First-principles data

Cu7Ag (space group Fm-3m), on the lattice of Pd7Ag by LAK -> electronic DOS in a window of about ±0.2 eV centered on the Fermi energy 0.334 states/eV per atom
bct In, [001] axis strained uniaxially by +2% by DFT (r2SCAN) -> electronic DOS in a window of about ±0.2 eV centered on the Fermi energy 0.400 states/eV per atom, ⟨v_F⟩ 16.46 10⁵ m/s
RuRh2Al3 (space group P-3m1), on the lattice of RuNi2Al3 by vdW-DF-cx -> electronic DOS in a window of about ±0.2 eV centered on the Fermi energy 0.178 states/eV per atom
La₃Cu₂Ga₂ (space group C2/m) by DFT (r2SCAN) -> electronic DOS in a window of about ±0.2 eV centered on the Fermi energy 0.758 states/eV per atom
RuPd3Ge2Si2 (space group P4mm), +1.5% biaxial strain in the (001) plane by MS0 -> electronic DOS in a window of about ±0.2 eV centered on the Fermi energy 0.200 states/eV per atom, degree of spin polarisation around E_F 13.77 %, largest local magnetic moment (spin contribution) 0.572 Bohr magnetons
NiPdTi2 (space group Pm) by DFT-PBEsol -> electronic DOS in a window of about ±0.2 eV centered on the Fermi energy 1.066 states/eV per atom, ⟨v_F⟩ 2.625 10⁵ m/s
Sc₂Rh₄ZnSn (space group R3̄m) by rev-vdW-DF2 -> electronic DOS in a window of about ±0.2 eV centered on the Fermi energy 0.194 states/eV per atom
Mo₂ReSSe₅ (space group Cm) by vdW-DF -> electronic DOS in a window of about ±0.2 eV centered on the Fermi energy 0.579 states/eV per atom
MgAuAs (space group P6₃/mmc), in the MgAuP lattice by sX-LDA -> electronic DOS in a window of about ±0.2 eV centered on the Fermi energy 0.140 states/eV per atom
Pd4Cu5 (space group Immm) by HSEsol -> electronic DOS in a window of about ±0.2 eV centered on the Fermi energy 0.244 states/eV per atom
Fe₂Pt₇ (space group P3̄1m), +1.5% strain along the [0001] axis, no transverse cell relaxation by DFT-PBEsol -> electronic DOS in a window of about ±0.2 eV centered on the Fermi energy 0.944 states/eV per atom, degree of spin polarisation around E_F -23.96 %, largest local magnetic moment (spin contribution) 3.112 Bohr magnetons, magnetocrystalline anisotropy energy (positive for an easy axis) -0.465 meV per atom, magneto-crystalline anisotropy energy (MAE) per volume (positive values favour an easy axis) -5.093 MJ/m³, local orbital moment on the most magnetic species 0.080 Bohr magnetons
simple cubic Bi (space group Pm-3m) by vdW-DF3-opt2 -> electronic DOS in a window of about ±0.2 eV centered on the Fermi energy 0.571 states/eV per atom, ⟨v_F⟩ 16.45 10⁵ m/s
1T-TaS₂ (space group P3̄m1) by DFT (LDA) -> electronic DOS in a window of about ±0.2 eV centered on the Fermi energy 0.533 states/eV per atom, ⟨v_F⟩ 5.017 10⁵ m/s
ScTa₂Ga₄ (space group I4/mmm) by r2SCAN+SOC -> electronic DOS in a window of about ±0.2 eV centered on the Fermi energy 0.349 states/eV per atom
VMnCoNi (space group Pmmm) by DFT (r2SCAN) (remark: doubtful: it relaxed to a cell whose proportions differ from the given one's by over 8%) -> electronic DOS in a window of about ±0.2 eV centered on the Fermi energy 0.582 states/eV per atom, ⟨v_F⟩ 3.199 10⁵ m/s, degree of spin polarisation around E_F -82.58 %, modulus of rigidity (Hill average) 83.08 GPa, VRH-averaged elastic modulus E 211.5 GPa, largest local magnetic moment (spin contribution) 3.242 Bohr magnetons
VMoPd₈ (space group P4/m) by BLYP -> electronic DOS in a window of about ±0.2 eV centered on the Fermi energy 0.898 states/eV per atom